Compound & Symmetry & System & Functional & Remark & Energy of formation [eV/atom] & experiment \\
\hline
WMoSi4 & Cmme & - & GGA-PBE & - & -0.41 & - \\
Mg$_2$YVO$_6$ & Cc, #9 & - & GGA-PBEsol & doubtful: it includes the strain energy of another functional's geometry & -2.71 & - \\
double perovskite CrMn$_2$SbO$_6$ & - & - & PBE+U & - & -2.07 & - \\
Ge$_3$C & P6$_3$mc, #186 & - & GGA-PBE & - & 0.57 & - \\
TmAg₂In & Fm-3m & - & PET-OMat-S (machine-learned potential) & - & -0.35 & - \\
CoNiSn2 & Pnnm & - & MACE-MPA-0 (machine-learned potential) & - & -0.11 & - \\
BaTiS$_3$ & P6$_3$/mmc, #194 & - & PET-OMat-S (machine-learned potential) & - & -1.66 & - \\
Ru$_2$Ni$_2$Cu$_3$Al$_7$ & P4mm, #99 & - & LDA & doubtful: it includes the strain energy of another functional's geometry & -0.47 & - \\
ordered Sc$_{0.875}$Ga$_{0.125}$N & R$\bar{3}$m, #166 & - & PET-OMat-S (machine-learned potential) & - & -1.72 & - \\
Ti2CrSi6 & C222 & - & GGA-PBEsol & - & -0.57 & - \\
TaCoAl & Cmmm & - & MACE-MPA-0 (machine-learned potential) & - & -0.20 & - \\
CdHg3SeTe3 & Pmm2 & - & GGA-PBEsol & - & -0.22 & - \\
Al$_3$B$_5$N$_8$ & Amm2, #38 & - & r²SCAN+D3(BJ) & - & -1.05 & - \\
K$_2$AgI$_3$ & P$\bar{3}$m1, #164 & - & LDA & doubtful: it includes the strain energy of another functional's geometry & -1.24 & - \\
B3 HfN & - & - & GGA-PBEsol & - & -1.62 & HfN (Fm-3m): formation enthalpy = -373.6 kJ/mol (298.15 K) \\
cubic double perovskite ScPb$_2$TaO$_6$ & - & - & RPBE & doubtful: it includes the strain energy of another functional's geometry & -2.21 & - \\
ordered Hf$_{0.5}$Zr$_{0.5}$N & P4/mmm, #123 & - & MS2 & doubtful: it includes the strain energy of another functional's geometry & -1.83 & - \\
ordered Si$_{0.75}$Ge$_{0.25}$O$_2$ & Cmmm, #65 & - & WC & doubtful: it includes the strain energy of another functional's geometry & -2.45 & - \\
RuNi$_2$Si$_6$ & P$\bar{3}$m1, #164 & - & GGA-PBE & - & -0.34 & - \\
MnCrC$_2$ & Amm2, #38 & - & GGA-PBE & doubtful: it includes the strain energy of another functional's geometry & 0.35 & - \\
Sr$_2$MnReO$_6$ & Fm$\bar{3}$m, #225 & - & rSCAN & doubtful: it includes the strain energy of another functional's geometry & -2.50 & - \\
PtAgCu$_2$ & P2/m, #10 & - & SevenNet-0 (machine-learned potential) & - & -0.01 & - \\
CuAu-type NiPt & - & FM spin arrangement & GGA-PBEsol & - & -0.09 & Pt0.5Ni0.5 (alloy, Fm-3m): formation enthalpy = -9.264 kJ/mol, or -0.09601 eV/atom (298 K, solid solution, from solid Pt and Ni) \\
HfNbTi$_2$O$_8$ & Cmmm, #65 & - & GGA-PBE & doubtful: it includes the strain energy of another functional's geometry & -3.07 & - \\
Hf$_3$Nb$_3$Si$_2$ & R32, #155 & - & MACE-MPA-0 (machine-learned potential) & - & -0.36 & - \\
Cd$_2$SbTaAs$_4$ & Pmm2, #25 & - & optB86b-vdW & - & 0.12 & - \\
WSMoO$_9$ & P2/m, #10 & - & revTPSS & doubtful: it includes the strain energy of another functional's geometry & -1.21 & - \\
ScAl3O6 & Cm & - & GGA-PBE & - & -3.04 & - \\
NaAgS & Pnma, #62 & - & GGA-PBE & - & -0.52 & - \\
ordered In$_{0.2}$Ga$_{0.8}$Sb & R3m, #160 & - & r²SCAN & doubtful: it includes the strain energy of another functional's geometry & -0.21 & - \\
La$_2$O$_3$ & P6/mmm, #191 & initially P$\bar{6}$2m & GGA-PBE & doubtful: it includes the strain energy of another functional's geometry & -3.17 & La2O3 (A-type, P-3m1): formation enthalpy = -1793.7 kJ/mol (298 K) \\
Zn$_2$Cd$_3$Sn$_3$O$_8$ & P4mm, #99 & - & r²SCAN+D3(BJ) & doubtful: it includes the strain energy of another functional's geometry & -1.11 & - \\